Computed values

At the DFT-LDA level, a (110)-oriented chalcopyrite AgGaS2 surface (6.0 Å thick film) shows an ionization energy of 6.22 eV.